DFT results

crystal, symmetry, functional, remark, net magnetic moment μ [μ_B/atom]
MnGa2Se4, I-4, r2SCAN, -, 0.0
ZrW2, Fd-3m, r2SCAN, -, 0.0
V2ScO6, "Cm, No. 8", r2SCAN+U+rVV10, the magnetic order is undecided, 0.1
HfZnGe2, P4/nmm, r2SCAN, -, 0.0